DFT results

BiAg5Sc6 [Immm], neutral Sc vacancy (next to 7 Ag, 1 Bi and 6 Sc), 24-atom supercell, referenced to the pure elements by PET-OMAD-S (machine-learned potential) => defect formation enthalpy ΔHf 1.72 eV
Y2Se3 [Fddd], (001) surface, 6.0 Å film by HSE06 => conduction band minimum below the vacuum level 2.90 eV
Zn2Ni3Hf [P-3m1] by HSE06 => theoretical band-gap energy 0.00 eV
Cu2GeSe3 [Cm] by r²SCAN => electronic DOS in a window of about ±0.4 eV centered on the Fermi energy 0.167 states/eV per atom
MgS2 [Pa-3], (001) surface, 6.1 Å film by HSE06 => theoretical direct band gap 3.816 eV
Zr8N2O3 (110) [C2/m], d_slab = 11.0 Å by HSE06 => theoretical band-gap energy 0.00 eV
ZrHfCGe [P-6m2] by PBEsol => electronic DOS in a window of about ±0.4 eV centered on the Fermi energy 0.348 states/eV per atom
LaAl2SnSi [Cmcm] by HSE06 (remark: doubtful: the cell and its end members may not have kept one structure) => E_mix (ref. LaAl2Si2 and LaAl2Sn2, both I4/mmm) 32.76 meV per atom